First-principles data

We ran r2SCAN on InGa<sub>2</sub>S<sub>4</sub> [Fd-3m, #227] and found that its shear modulus G is 12.6 GPa and its Young's modulus is 35.7 GPa.
When Pd<sub>6</sub>Ag<sub>3</sub>Sn [C2/m, #12] (temperature: 300) is calculated with r2SCAN (remark: without scattering by electrons; metallic, and in good metals electrons carry most of the heat; the lattice part leaves out scattering by electrons, so may be too high), the r2SCAN-BTE phonon thermal conductivity at room temperature, maximised over all directions is 4.41 W/(m K), the isotopically pure average lattice thermal conductivity at room temperature (r2SCAN, BTE) is 3.88 W/(m K), the lattice thermal conductivity along the a axis at room temperature from the Boltzmann transport equation with r2SCAN is 4.38 W/(m K), the r2SCAN lattice thermal conductivity κ<sub>L</sub> in the b direction at room temperature from the phonon Boltzmann equation is 3.55 W/(m K) and the lattice thermal conductivity along the c axis at room temperature (BTE, r2SCAN) is 3.63 W/(m K).
We ran r2SCAN on Ca<sub>3</sub>SnF<sub>2</sub> [Pnma, #62] (temperature: 300) and found that its r2SCAN-BTE phonon thermal conductivity at room temperature, maximised over all directions is 3.16 W/(m K), its isotopically pure average lattice thermal conductivity at room temperature (r2SCAN, BTE) is 2.04 W/(m K), its four-phonon (4ph) share of scattering among the phonons responsible for heat transport at room temperature from the Peierls–Boltzmann equation in r2SCAN is 13.7 %, its phonon MFP at 50% of cumulative κ<sub>L</sub> at room temperature from the Boltzmann transport equation with r2SCAN is 7.8 nm, its lattice thermal conductivity along the a axis at room temperature from the Boltzmann transport equation with r2SCAN is 1.66 W/(m K) and its r2SCAN lattice thermal conductivity κ<sub>L</sub> in the b direction at room temperature from the phonon Boltzmann equation is 1.22 W/(m K).
When Ca2Au6Si3 [P-62m] is calculated with r2SCAN, the net spin moment is 0.00 μB/atom.
We ran r2SCAN, with independent particles on Hf<sub>2</sub>FeSi<sub>2</sub> [C2/m, #12] and found that its film extinction coefficient at 193 nm is 2.13, its film RI at 193 nm is 2.26 and its thickness for OD 3 at 193 nm is 49 nm.
When Y<sub>4</sub>ZnS<sub>3</sub> [R-3m, #166] (spin-orbit: if heavy) is calculated with isotropic Eliashberg theory in r2SCAN, the superconducting critical temperature T<sub>c</sub> (isotropic Migdal–Eliashberg, r2SCAN, with any spin–orbit coupling correction) is 1.8 K.
We ran r2SCAN on a (001) slab of Ho<sub>5</sub>Tl<sub>2</sub>Sb<sub>2</sub> [Cmce, #64] and found that its electron work function is 2.99 eV.
We ran HSE06 on NaNbO(P2O7) [P21/c] and found that its theoretical smallest direct gap is 5.11 eV.
When HfTi<sub>5</sub>C<sub>5</sub> [C2/m, #12] is calculated with r2SCAN with the coupling to phonons, the r2SCAN Sommerfeld coefficient is 11.40 mJ/(mol K²).
We ran r2SCAN+rVV10 on the (0001) surface of NaCd2 [P6/mmm] and found that its surface energy per unit area is 0.53 J/m2.
When Ho<sub>3</sub>RuC<sub>4</sub> [C2/m, #12] (spin-orbit: if heavy) is calculated with r2SCAN, the lowest principal value of ρ<sub>e</sub>-ph at room temperature from r2SCAN with any correction for spin-orbit interaction is 47.27 μΩ-cm, the maximum-to-minimum directional resistivity ratio from r2SCAN with any spin-orbit coupling correction is 2.42, the ρ<sub>ph</sub>(77 K) from Ziman's formula (r2SCAN, with any SOC correction) is 8.33 μΩ-cm, the relative increase in electron-phonon resistivity with temperature at room temperature in r²SCAN (spin-orbit correction included, if any) is 0.420 % per K, the Drude scattering time τ at room temperature is 7.63 fs and the r2SCAN plasma frequency is 3.12 eV.
We ran r2SCAN on YRh2Zn3 [P6/mmm] and found that its hyperbolic bandwidth is 0.00 eV, its CIELAB chroma is 6, its lightness L* is 80, its a* is 5, its b* component in CIE L*a*b* color space is 4 and its smallest eigenvalue of the plasma frequency tensor is 4.17 eV.
When the (103) facet of ErNi2Ge2 [I4/mmm] (non-spin-polarized) is calculated with r2SCAN, the surface energy per unit area is 1.21 J/m2.
When Nb3Al [P63/mmc] is calculated with r2SCAN, from the Fermi surface, the average plasma frequency is 3.89 eV.
We ran DD-r2SCANH with spin-orbit coupling on BaPbCl<sub>2</sub>F<sub>2</sub> [P4/nmm, #129] and found that its lowest direct band-to-band transition energy minus band gap in DD-r2SCANH is 0.00 eV.
We ran r2SCAN+rVV10 on La<sub>4</sub>Te<sub>3</sub> [I-43d, #220] and found that its hyperbolic bandwidth is 0.00 eV, its CIELAB chroma is 40, its lightness L* is 73, its a* is 16, its b* component in CIE L*a*b* color space is 37 and its smallest eigenvalue of the plasma frequency tensor is 1.18 eV.
When a (010) slab of Cs<sub>2</sub>Te<sub>5</sub> [Cmcm, #63] is calculated with r2SCAN, the surface energy per unit area is 0.12 J/m2.
When CaFe<sub>3</sub>Ti<sub>4</sub>O<sub>12</sub> [Im-3, #204] is calculated with HSE06, on the structure from r2SCAN+U, of the electrons alone, at long wavelengths, the n (HSE06) is 2.404 and the HSE06 birefringence is 0.000.
When Sr<sub>4</sub>PdCu<sub>3</sub> [Pmm2, #25] is calculated with phonons alone in r2SCAN, at 300 K, the r2SCAN electron mean free path at room temperature is 13.9 nm.
When the mercury scandium oxide HgSc2O4 [Fd-3m, No. 227] is calculated with r2SCANh, the average volume per atom is 13.2 A^3/atom.
We ran r2SCAN+U on Mg11Mn2O13 [Immm] and found that its density ρ is 3.90 g/cm³ and its decomposition energy (negative if stable) is 13 meV atom⁻¹.
When LiTbSe<sub>2</sub> [R-3m, #166] is calculated with r2SCAN, the enthalpy of formation is -1.96 eV atom⁻¹.
We ran r2SCAN on YNi<sub>3</sub>Si<sub>2</sub> [C2/m, #12] and found that its shear modulus G is 83 GPa and its Young's modulus is 212 GPa.
When WMo<sub>2</sub>NiB<sub>3</sub> [Cmcm, #63] is calculated with LDA, the shear modulus G is 211 GPa and the Young's modulus is 527 GPa.